monoclinic InGa2P3 (indium gallium phosphide) (Cm, no. 8), +1.5% axial strain in the [100] direction by LDA => volume 22 Å3/atom